DFT-PBE predicts that the sodium mercury oxide Na2HgO2 (I4/mmm, No. 139) (+3.6% shear deformation between [100] and [001]) has a lowest q = 0 optical phonon frequency ν_opt (minus sign if imaginary) of 107.9 cm-1.
PET-MAD-S 1.6 (machine-learned potential) predicts that a two-dimensional structure of SnGeTe2 (under an in-plane biaxial strain of +1%) (remark: doubtful: it relaxed to a cell whose proportions differ from the given one's by over 8%) has a lowest q = 0 optical phonon frequency ν_opt (minus sign if imaginary) of 49.65 cm-1.